Calculated properties

monoclinic O2Zr, Ge-Hf pair (Ge_Zr–Hf_Zr), charge -1, spin 1/2, about C1 symmetry, nucleus: Zr with 7 O at 2.04 to 2.28 Å, 3.65 Å from the atom with the most spin
functional: HSE06
remark: this charge is never the stable one; the isotropic part lacks core polarization
⁹¹Zr dipolar hyperfine term T (A∥ = a_iso + 2T): -1.43 MHz

HfZrO4 (Pc), La on Hf's site next to Y on Zr's site, polar orthorhombic phase, Hf and Zr in alternate (001) planes, charge -1, spin 1/2, about C1 symmetry, nucleus: Zr with 7 O at 2.04 to 2.22 Å, 3.19 Å from the atom with the most spin
functional: HSE06
remark: this charge is never the stable one; the defect's images may have set the spin's place; the isotropic part lacks core polarization
⁹¹Zr dipolar hyperfine term T (A∥ = a_iso + 2T): -0.34 MHz